First-principles data

r²SCAN+rVV10 run on amorphous WO3, reaction W-O + HCl → W-Cl + H-O of one molecule with one W-O bond, at one 1.7 Å bond picked for a low transition state, with the attacked W bonded to 5 O, and the leaving O to 1 W, in the product (remark: a learned potential made the glass; other bonds change too; its cells are open ones, with large voids; the attacked bond doesn't fully break) finished: q_Bader(attacked W) = 3.08 e, QTAIM charge of the leaving O atom = -1.13 e, Bader charge on the Cl atom of the molecule = -0.57 e, partial charge (Bader) on the transferred H = 0.68 e